Computed values

Task: estimate the DD-PBE0 on HSE06 geometries result for As on Si's site next to F on C's site in 4H-SiC (P63mc) (4H polytype, charge +1, spin 1/2, on the hexagonal site of Si and the quasi-cubic site of C, about C1 symmetry, nucleus: As with 3 C at 1.96 to 2.00 Å, part of the defect, 3.16 Å from the atom with the most spin).
Answer: arsenic-75 quadrupolar coupling constant CQ -165 MHz and atomic spin population (Voronoi partitioning) 0.069 electrons

Task: estimate the DD-PBE0 on HSE06 geometries result for As on N's site next to Zn on Ga's site in wurtzite GaN (P63mc) (charge 0, spin 1/2, about Cs symmetry, nucleus: As with 3 Ga at 2.28 to 2.29 Å and 1 Zn at 2.37 Å, part of the defect and with the most spin).
Answer: arsenic-75 quadrupolar coupling constant CQ 212 MHz and atomic spin population (Voronoi partitioning) 0.456 electrons

Q: What does DD-PBE0 on HSE06 geometries give for Pt on Ga's site in zinc-blende GaAs (F-43m) (charge -2, spin 1/2, about Cs symmetry, nucleus: As with 4 Ga at 2.45 to 2.48 Å, 6.26 Å from the atom with the most spin, mean of 2 alike)?
A: The arsenic-75 quadrupolar coupling constant CQ is -10.4 MHz and the atomic spin population (Voronoi partitioning) is 0.025 electrons.